[r²SCAN] Li2Mg2Rh2B (space group I4/mmm): net moment = 0.00 μB/atom
[r2SCAN+U] LaTi7O12 (space group P1): largest atomic moment = 0.80 μB, magnetisation = 0.37 T, lead of parallel spins over the best other order = 7.1 meV per magnetic atom
[r²SCAN] ordered Sn0.5Ge0.5 (space group R-3m, rhombohedral): volume = 28.8 Å³/atom
[r²SCAN] In3Ti4B2 (space group C2/m, monoclinic): density = 6.44 g/cm³, energy above competing phases = 53 meV/atom, cohesive energy = 4.76 eV/atom, states at Fermi level = 0.36 per eV per atom
[r2SCAN+rVV10] CuC5 (space group R-3m, rhombohedral): volume = 10.2 Å³/atom
[r²SCAN] BaAcMgNbO6 (space group F-43m): shear modulus = 91.4 GPa, Young's modulus = 228 GPa
[r2SCAN+rVV10] HfTa2O7 (space group Pna21): energy of formation = -3.29 eV/atom
[r²SCAN] Cr4FeLiS8(210) surface (space group F-43m, cubic): surface energy = 0.81 J/m2
[r²SCAN] TiNbSn2 (space group Pmm2): energy above competing phases = 26 meV/atom, cohesive energy = 4.65 eV/atom, states at Fermi level = 0.38 per eV per atom
[r2SCANh] Cu4Bi8Cs10S19 (space group R3m, rhombohedral): calculated least direct gap = 2.35 eV, density = 4.96 g/cm³, energy above competing phases = 58 meV/atom
[r2SCAN+rVV10] HfScNSe2 (space group R-3m, rhombohedral), no spin: energy of formation = -1.91 eV/atom
[r²SCAN] Tl4SiO4 (space group I-4, tetragonal): volume = 22.2 Å³/atom
[r²SCAN] RuFeSr2O6(20-1) surface (space group P1, triclinic) (remark: may be polar): surface energy = 1.34 J/m2
[r2SCAN+U] Ga2Mo3O12 (space group Pbcn), no spin: energy of formation = -1.98 eV/atom
[r2SCAN+rVV10] MgZnNiPtS4 (space group P1): largest atomic moment = 1.38 μB, magnetisation = 0.00 T, lead of parallel spins over the best other order = -25 meV per magnetic atom
[r2SCAN+U] Tc2CrO2F7 (space group C2, monoclinic): calculated least direct gap = 1.36 eV
[r²SCAN] MgAgF4 (space group Cc, monoclinic): volume = 12.6 Å³/atom
[r2SCAN+DMFT at 600 K with a fixed double counting, paramagnetic] CoFeTa2TiGeC3 (space group P4mm, tetragonal), double counting: fixed, bands: r2scan, kelvin: 600: paramagnet's gap by DMFT = 0.0 eV, paramagnet's largest lasting local moment along one axis by DMFT = 0.70 μB, largest instantaneous local moment along one axis by DMFT = 1.84 μB
[r2SCAN+rVV10] Mn2Ba3As2Te2 (space group R-3m, rhombohedral): density = 5.27 g/cm³, energy above competing phases = 118 meV/atom, cohesive energy = 4.12 eV/atom
[r²SCAN] CaLiSb (space group P4/nmm, tetragonal): density = 3.73 g/cm³, energy above competing phases = 22 meV/atom, cohesive energy = 3.16 eV/atom
[HSE06] HfCdMgLi2O5 (space group C2, monoclinic): calculated band gap = 4.88 eV
[r2SCAN+rVV10] RuY3Sb4 (space group P4/nmm, tetragonal): net moment = 0.00 μB/atom
[r2SCAN+rVV10] Ir2AsO5 (space group Immm) (remark: the magnetic order is undecided): net moment = 0.03 μB/atom
[HSE06 fit to orders, Monte Carlo] V2Fe3CoO10 (space group C2, monoclinic), transition: Néel: Néel temperature by the fit to orders in HSE06 = 238 K
[r²SCAN] TiSrC (space group P4/nmm, tetragonal) (remark: the magnetic order is undecided): net moment = 0.06 μB/atom
[r²SCAN] Mn2PrSrO5F (space group P2_1, monoclinic): lead of the best altermagnetic order over the best other = -68.9 meV per magnetic atom
[r2SCAN+rVV10] IrO3 (space group Cmcm, orthorhombic) (remark: the magnetic order is undecided): net moment = 0.00 μB/atom
[r2SCAN+rVV10] Hg2AuIrRh2Y2(011) surface (space group Pmmm, orthorhombic): surface energy = 1.70 J/m2
[r²SCAN] Zn2Cu2O3 (space group I4_1/amd, tetragonal): net moment = 0.00 μB/atom
[r2SCAN+rVV10] XeBr2 (space group Imma, orthorhombic): volume = 42.5 Å³/atom
[PBEsol+DMFT at 600 K, paramagnetic] Th2CrN3 (space group Immm, orthorhombic), double counting: following, bands: pbesol, kelvin: 600: paramagnet's gap by DMFT = 0.0 eV, lasting local moment by DMFT = 2.90 μB, instantaneous local moment by DMFT = 3.19 μB
[r²SCAN] Sn3In4O12 (space group R3, rhombohedral): shear modulus = 60 GPa, Young's modulus = 163 GPa